HSE06 ΔSCF on r2SCAN+rVV10 geometries predicts that a surface O atom (bonded to 3 Hf; 2.7 Å below the adsorbate-free surface's top heavy atom) beside intact adsorbed SiMe3(NMe2) on clean (001)-oriented monoclinic HfO2 surface (coverage 0.95 × 10¹⁴ cm⁻²) (remark: its lab check passed, but had no case like this; the surface is metastable, as it has a lower form; a bond of the surface opens) has an O 1s core-level binding energy (CLBE, from the surface's pre-adsorption vacuum level, aligned to one measured peak) of 535.72 eV and a ΔBE(O 1s) vs. the substrate peak of -0.32 eV.

HSE06 ΔSCF on r2SCAN geometries predicts that an O atom (neighbours Zn at 1.91 Å (which has 4 O), Zn at 1.91 Å (4 O), Zn at 1.95 Å (4 O)) in amorphous gallium zinc oxide with an atomic Ga:Zn ratio of 1:2 (undefected host, quenched structure no. 4) (remark: not checked against measurements; a learned potential made the glass) has a XPS chemical shift ΔEb of the O 1s level relative to its mean in the defect-free film of -0.86 eV.

DFT (PBEsol) predicts that the band of the O-H stretch of hydrogen-bonded OH bonded to Si (the lower in wavenumber of 2 such; one mode per cell) at the reacting site after the step O-H* + SiMe3(OEt) → O-SiMe2(OEt)* + CH4 on hydroxylated α-cristobalite SiO2(101) (single silanols, 4.9 OH/nm²) (A_cell = 1.6 nm²) (remark: such values missed their lab check in r2SCAN+rVV10; the product may have lower forms) has a harmonic wavenumber of 3219 cm⁻¹.

PBEsol on HSE06 geometries predicts that Hf on Al's site next to Hf on Al's site in α-Al2O3 in R-3c (charge 0, spin 1, about Ci symmetry, nucleus: Al with 6 O at 1.77 to 2.03 Å, 3.32 Å from the atom with the most spin, mean of 2 alike) (remark: the ground state is unsure) has a ²⁷Al CQ of -7.65 MHz and a ∫(ρ↑ − ρ↓) dV over the atom's Voronoi cell of 0.006 electrons.

r2SCAN+rVV10//rev-vdW-DF2 gives the reaction Rh(acac)(cod)* → Rh(cyclo[CH2CH2CHCHCH2CHCHCH])(acac)* + H* on Rh(211) precovered with 7.3 CO per nm² (1.78 nm² cell, acac: acetylacetonate, cod: 1,5-cyclooctadiene) (remark: the same calculation in rev-vdW-DF2 missed its lab check on clean surfaces' barriers; the slab's lower magnetic state isn't used; it binds differently on the clean surface) a change in apparent activation energy relative to the clean surface, both measured from the gas phase of 2.48 eV.

r2SCAN with semicore states predicts that an O atom (bonded to 3 Ga at 1.83 to 1.93 Å) (the lower in coupling of 2 such) in amorphous gallium zinc oxide with an atomic Ga:Zn ratio of 5:1 (undefected host, quenched structure no. 8) (remark: such values missed their lab check; a learned potential made the glass) has a ¹⁷O QCC (C_Q) of 5.44 MHz.

G0W0 from r2SCAN + r2SCAN relaxation energies predicts that interstitial Si in Ga7AlAs8 in F-43m (an ordered alloy) (remark: a lower state may be missing; spin-orbit coupling matters here, and is left out; not converged with the cell's size; not checked against measurements) has a trap level Et − Ev (2+/0) of 0.93 eV.

ωB97M-V/SMD//B3LYP-D4 predicts that the attack of aqueous F⁻, accompanied by NH4⁺, on SiGe (modeled by the Ge(SiH3)2(OH)-SiH3 cluster) with rupture of the Ge–Si bond (adduct-free direct pathway, 1 M etchant as a preformed complex, 3 added explicit waters) (remark: this method missed its lab check) has an electronic energy of the pre-reaction complex with respect to the separated reactants of -37.4 kJ/mol, a ΔE_elec of the intermediate (bond ruptured, new substituent on the central atom) relative to infinitely separated reactants of 79.5 kJ/mol, an electronic energy of the second saddle point (H transfer) relative to the separated-reactant asymptote of 94.3 kJ/mol and an electronic energy of the product complex relative to the isolated reactants of -34.7 kJ/mol.

HSE06 ΔSCF on r2SCAN+rVV10 geometries predicts that an Al atom (bonded to 3 C, and to N of the surface) of intact adsorbed AlMe3 on AlN(10-10) with coadsorbed NH2 and H, one on each first-layer Al and N atom, respectively (coverage 1.08 × 10¹⁴ cm⁻²) (remark: not checked against measurements) has a core-level shift (CLS) of Al 2p3/2 relative to aluminum coordinated to 3 C in the free AlMe3 molecule of -3.13 eV.

RPBE//rev-vdW-DF2 gives CH3O on Ru(0001) at an initial Cp coverage of 1.3 nm⁻² (lateral cell area: 1.59 nm²) (remark: the same calculation in rev-vdW-DF2 missed its lab check on clean surfaces) an E_f [CH4(g)/H2O(g)/H2(g) reference] of 1.32 eV.